{"formula": "GaN (wurtzite), Mg content 37.5% and W content 12.5% of cation sites", "case": "fully relaxed, one Ga₂₄Mg₁₈W₆N₄₈ SQS, uniform switching through the layered hexagonal (P6_3/mmc) structure", "xc": "r²SCAN", "remark": "the same calculation in r2SCAN+rVV10 missed its lab check; an electronic state is unsure; real films switch at far lower fields", "intrinsic Ec from the steepest slope of the path (forward) [MV/cm]": 16.2, "Ec (intrinsic, max. path slope, backward) [MV/cm]": 14.1}
{"formula": "fluorinated (1̄11)-oriented surface of monoclinic-phase HfO₂ with fluorine at 18.3 atoms per square nanometre", "case": "one impact of a neutral 50 eV Ar atom, vertical incidence, aimed 0.1 Å from the highest Hf, line passing 0.54 Å from an F at z = +1.8 Å and 0.10 Å from an Hf at z = 0 (z up from the top), slab 0 K, depth below the host's top atom, negative above", "xc": "r2SCAN molecular dynamics", "remark": "one trajectory, not a mean", "projectile nearest-neighbour distance after 0.8 fs [Å]": 3.22, "projectile nearest-neighbour distance after 5 fs [Å]": 2.58, "projectile nearest-neighbour distance after 9.2 fs [Å]": 1.96, "projectile nearest-neighbour distance after 13.7 fs [Å]": 1.46, "projectile nearest-neighbour distance after 16.8 fs [Å]": 1.38, "projectile nearest-neighbour distance after 20.1 fs [Å]": 1.63}
{"formula": "wurtzite AlN (0001) slab model (space group P63mc, 2 cation layers, no substrate)", "case": "3 each of F⁻ and H⁺ adsorbed on the positive and negative surfaces, respectively, per 2×2 cell of 33 Å²", "xc": "r2SCAN+rVV10", "remark": "not checked against measurements", "effective coordination number in cation layer 1, counted from the positively polarized surface": 4.6}
{"formula": "amorphous Si₃N₄ slab bearing 4.3 NH₂ and 4.3 NH per square nanometer of surface", "case": "band of the rock of CH3 bonded to N (mixed with the antisymmetric deformation of CH3 bonded to N; the highest in wavenumber of 4 such; 2 modes per cell) at the reacting site after the step N-H* + Hf(NMe2)4 → N-Hf(NMe2)3* + HNMe2, A_cell = 1.2 nm²", "xc": "rev-vdW-DF2", "remark": "such values missed their lab check in r2SCAN+rVV10; one small patch, and a learned potential made the glass; the product may have lower forms", "intensity-weighted ⟨ν̃_harm⟩ [1/cm]": 1234}
{"formula": "hydroxylated α-cristobalite SiO₂(101) (single silanols, 4.9 OH/nm²)", "case": "band of the S-H stretch of SH bonded to Mo (one mode per cell) at the reacting site after the step O-MoCl4* + H2S → O-MoCl3(SH)* + HCl (earlier: MoCl5 binds at O-H and loses Cl as HCl), A_cell = 1.6 nm²", "xc": "GGA-PBEsol", "remark": "such values missed their lab check in r2SCAN+rVV10; the product may have lower forms", "harmonic frequency [1/cm]": 2524}
{"formula": "AlInSSe₂ monolayer (α-In₂Se₃ type, Se-Al-S-In-Se bottom to top)", "case": "relaxed from a polar starting structure with the fourfold-coordinated metal at the bottom and the sixfold-coordinated one on top", "xc": "LDA", "remark": "not checked against measurements", "in-plane lattice parameter a [Å]": 3.832, "geometric thickness (between the outermost planes of atomic centers) [Å]": 6.21, "height of the central anion layer above the metals' mean position [Å]": 0.281, "out-of-plane 2D polarisation (positive upwards) [pC/m]": -13.43, "electrostatic potential step ΔV (upper minus lower vacuum) [V]": -1.516}
{"formula": "reaction ScCp3* → Sc(cyclo[CCHCHCHCH])Cp2* + H* on Al/Sc-terminated Al3Sc(111) precovered with 10.3 Sc per nm²", "case": "lateral cell area: 2.03 nm²", "xc": "rev-vdW-DF2", "remark": "this method missed its lab check on clean surfaces' barriers; an adsorbed state may be short-lived; it may split as it lands; the barrier may be far too high, as the top wasn't joined to the reactant; no saddle, as the path falls straight to the products; further bonds break past the saddle", "energy of the highest point on the proposed path relative to the adsorbed reactant [eV]": 0.38}
{"formula": "hydroxyl-covered monoclinic ZrO₂(1̄11) with a bridging OH density of 4.5 × 10¹⁴ cm⁻²", "case": "surface O atom (bonded to 3 Zr, and to S of the adsorbate; 0.7 Å below the adsorbate-free surface's top heavy atom) beside reacted SOCl2 (split into OS (on O and Zr), HCl (with H from the slab, on Zr) and Cl (on Zr)), 0.75 nm⁻² coverage", "xc": "r2SCAN ΔSCF on r2SCAN+rVV10 geometries", "remark": "its lab check passed, but had no case like this; other products may be lower", "O 1s BE (vs. E_vac of the adsorbate-free surface, one-point calibration to experiment) [eV]": 536.67, "O 1s chemical shift referenced to the substrate's own O 1s line [eV]": 2.01, "initial-state component of the O 1s binding energy shift with respect to the substrate line [eV]": 1.58, "final-state contribution to the O 1s core-level shift relative to the substrate peak [eV]": 0.43}
{"formula": "Ti₂CN", "sg": "I4₁/amd", "case": "Cl at a vacancy trap on the C sublattice, Cl among 6 Ti, 5 N and 7 C, with one N atom shifted from its lattice site to one of C, including vacancy formation, Cl₂ gas as the Cl source, removed C referred to pure C", "xc": "r2SCAN+rVV10 on rescaled r2SCAN geometries", "remark": "not checked against measurements", "solution energy without ZPE correction [eV]": 1.63, "solution energy with zero-point vibrational energy (ZPVE) evaluated at the r2SCAN level [eV]": 1.68}
{"formula": "amorphous InGaZnO4", "case": "O atom (bonded to 3 In and 1 Zn; 3.48 Å from the defect) at an O vacancy with one H 3.5 Å away (charge -1; as H on metal; the missing O was bonded to 3 In and 1 Ga; the metals nearest to the vacant site are In at 1.6 Å, In at 1.8 Å, In at 2.2 Å, Zn at 3.5 Å and Ga at 3.6 Å)", "xc": "r²SCAN", "remark": "not checked against measurements; a learned potential made the glass; metals trap two of the electrons, and in HSE06 such forms are almost never as stable as charge +1; without the cell's charged background, about 0.2 eV higher per unit of positive charge; with the core hole its sign may differ", "initial-state O 1s core-level binding energy shift relative to the O average in the defect-free film [eV]": 0.17, "initial-state O 1s core-level binding energy shift relative to the same atom in the defect-free structure [eV]": -0.11}
{"formula": "amorphous 3:1:1 indium-gallium-zinc oxide", "case": "O atom (bonded to 4 In; 2.95 Å from the defect) at an O vacancy with one H 3.4 Å away (charge -1; as H on metal; the missing O was bonded to 2 In, 1 Ga and 1 Zn; the metals nearest to the vacant site are In at 1.9 Å, In at 1.9 Å, In at 2.5 Å, Zn at 2.5 Å and Ga at 3.3 Å)", "xc": "HSE06 on r2SCAN geometries", "remark": "such values missed their lab check; a learned potential made the glass; metals trap two of the electrons, and in HSE06 such forms are almost never as stable as charge +1", "¹⁷O quadrupolar coupling constant C_Q [MHz]": 1.58}
{"formula": "hexagonal La₂O₃", "sg": "P3̄m1", "case": "complex formed by a missing oxygen atom and lanthanum-site yttrium (v(O)–Y(La)), charge +1, spin 1/2, on the O site with 6 La at a mean 2.73 Å, about Cs symmetry, nucleus: La with 7 O at 2.35 to 2.75 Å, 3.82 Å from the atom with the most spin", "xc": "HSE", "Voronoi spin population of the atom [electrons]": 0.001}
{"formula": "zinc-blende GaAs", "sg": "F-43m", "case": "C on As's site next to S on As's site, charge 0, Cs symmetry, atom: the defect's S, with 4 Ga as neighbours", "xc": "r²SCAN", "largest eigenvalue of the on-site force-constant matrix (all other atoms held fixed) [eV/Å²]": 7.05, "on-site force constant along the intermediate principal axis (all other atoms fixed) [eV/Å²]": 6.77, "on-site force constant along the softest direction (all other atoms fixed) [eV/Å²]": 4.60}
{"formula": "reaction MoCp(CO)2(NO)* + O* → Mo(cyclo[CCHCHCHCH])(CO)2(NO)* + OH* on Mo(321) precovered with 10.8 O per nm²", "case": "lateral cell area: 1.67 nm²", "xc": "harmonic transition-state theory on RPBE//rev-vdW-DF2", "remark": "may be too fast, as any rise to the separated fragments isn't counted", "lg(kf/s⁻¹) at 200 °C, site-normalised, unit coverages": -13.5, "lg(kf/s⁻¹) at 300 °C, site-normalised, unit coverages": -8.9, "lg(kf/s⁻¹) at 400 °C, site-normalised, unit coverages": -5.6}
{"formula": "zircon-type HfSiO₄", "case": "complex formed by a missing oxygen atom and hafnium-site titanium (v(O)–Ti(Hf)), lowest-energy configuration for each charge state", "xc": "HSE", "remark": "not checked against measurements", "ΔE^f (q = +2, EF = Ev, hydrostatic, ΔV/V0 = -1.5%) [meV]": -78, "ΔE^f (q = +2, EF = Ev, hydrostatic, ΔV/V0 = +1.5%) [meV]": 59, "formation enthalpy change of the defect in charge state +2 with -2% equibiaxial strain in the (001) plane, Fermi energy at the valence-band edge [meV]": -175, "formation enthalpy change of the defect in charge state +2 with +2% equibiaxial strain in the (001) plane, Fermi energy at the valence-band edge [meV]": 66, "formation enthalpy change of the defect in charge state +2 with uniaxial loading along [100] to -1% strain, preferred orientation, Fermi energy at the valence-band edge [meV]": -142, "formation enthalpy change of the defect in charge state +2 with uniaxial loading along [100] to +1% strain, preferred orientation, Fermi energy at the valence-band edge [meV]": -92}
{"formula": "reaction Rh(MeCp)(chd)* → Rh(MeCp)* + chd* on Rh(111) precovered with 7.6 CO per nm²", "case": "1.57 nm² cell, chd: 1,3-cyclohexadiene", "xc": "r2SCAN+rVV10//rev-vdW-DF2", "remark": "the same calculation in rev-vdW-DF2 missed its lab check on clean surfaces' barriers; the barrier may be too high, as the path starts above the reactants' lowest state; any barrier to entering the layer is left out; the slab's lower magnetic state isn't used", "apparent activation barrier, referenced to the gas-phase reactant [eV]": -1.36}
{"formula": "NH₃ adsorbed on the (0001) surface of ruthenium precovered with 1.3 hfac per nm²", "case": "1.59 nm² cell, hfac: hexafluoroacetylacetonate", "xc": "RPBE//rev-vdW-DF2", "remark": "the same calculation in rev-vdW-DF2 missed its lab check on clean surfaces", "chemisorption or physisorption energy (negative if bound) [eV]": -0.93}
{"formula": "Si(110)/SiO₂/HfO₂ stack", "case": "O vacancy (charge 0; 0.6 Å into the amorphous SiO2 from the SiO2/HfO2 interface nearest the channel's upper face; nearest its centre are Si at 1.5 Å, O at 2.2 Å and Hf at 2.3 Å) in a stack", "xc": "PBEsol on HSE06 geometries", "remark": "atoms' shifts narrowly missed their lab check; one small model of the interface", "O 1s ΔBE due to the defect (initial state, single atom, r = 2.9 Å from the defect centre) [eV]": 0.01, "O 1s ΔBE due to the defect (initial state, single atom, r = 3.1 Å from the defect centre) [eV]": 0.10, "defect-induced ΔEB(O 1s) (initial state, averaged over 2 atoms 3.2 Å from the defect center) [eV]": -0.03, "Si 2p ΔBE due to the defect (initial state, single atom, r = 3.4 Å from the defect centre) [eV]": 0.01, "O 1s ΔBE due to the defect (initial state, single atom, r = 3.4 Å from the defect centre) [eV]": -0.11, "Si 2p ΔBE due to the defect (initial state, single atom, r = 3.5 Å from the defect centre) [eV]": -0.15}
{"formula": "amorphous In-Ga oxide (In:Ga = 3:1)", "case": "In atom (bonded to 5 O; 3.37 Å from the defect) at interstitial H (charge +1; as a hydroxyl; nearest metals In at 2.6 Å, In at 2.6 Å, In at 2.6 Å, In at 2.8 Å and In at 3.2 Å)", "xc": "LAK on r2SCAN geometries", "remark": "such values missed their lab check, which had only other elements; a learned potential made the glass; includes a lasting rearrangement of the glass", "¹¹⁵In C_Q [MHz]": 194}
{"formula": "lateral N transport along the coincidence interface of the (111) face of Ir with the Si-terminated (111) face of 3C-SiC", "case": "domain-matched at 4:3 surface unit cells, 30° twist, SiC carrying strains of 1.9% and 1.9%", "xc": "RPBE", "remark": "the same calculation in r2SCAN missed its lab check; an idealized interface", "energy of N in the substitutional position above its ground-state configuration there [eV]": 0.81, "energy of interstitial N above the most favourable N configuration there [eV]": 0.00}
{"formula": "an extra W atom in hydrogenated amorphous silicon nitride (SiN:H) with 20% H", "case": "charge +3, Fermi level at mid-gap, mean over cells' lowest sites", "xc": "r²SCAN", "remark": "not checked against measurements; the glass is a bond-switching model; the glass settled further in some cells", "insertion energy relative to bulk W [eV]": 6.76, "solution energy relative to a free W atom [eV]": -1.17}
{"formula": "GaN with SiO₂ films on its polar faces", "case": "Ga atom (bonded to 2 O at 1.83 to 2.06 Å and 2 N at 1.90 Å; 2.0 Å from the defect's centre; 0.8 Å into the GaN from the interface at the Ga face (0001) of GaN) at an N vacancy (charge +3; 1.3 Å into the GaN from the interface at the Ga face (0001) of GaN) in a stack", "xc": "HSE06 ΔSCF", "remark": "atoms' shifts narrowly missed their lab check; one small model of the interface; includes a wider rearrangement of the stack; atoms move off their sites; not converged with the cell's size", "Ga 2p core-level shift relative to the same atom in the defect-free structure [eV]": 2.17}
{"formula": "perovskite BaTiO₃ supercell of 8 formula units with 1 Ba replaced by Bi and another 1 by Li", "case": "most favorable arrangement found, cell and ions relaxed, space group P4mm, referred to pseudo-cubic axes a ≤ b ≤ c", "xc": "PBEsol on r2SCAN+rVV10 geometries", "remark": "not checked against measurements", "⟨Z*aa⟩ of O [e]": -3.11, "mean Born charge of oxygen in the b direction [e]": -3.11, "mean O Born charge Z* parallel to the c axis [e]": -2.60}
{"formula": "reaction CH4* → CH3* + H* on Si-terminated IrSi(011) (axes b < a < c) precovered with 8.9 CH3 per nm²", "case": "lateral cell area: 1.57 nm²", "xc": "optB88-vdW//rev-vdW-DF2", "remark": "the same calculation in rev-vdW-DF2 missed its lab check on clean surfaces' barriers; the layer rearranges into a lower form than its reference; the layer has a lower arrangement that the search missed; counts from the reactant's rearranged layer; the top may be too high, as its layer is in a higher form than the reactant's", "barrier height from the adsorbed reactant to the transition state [eV]": 2.02}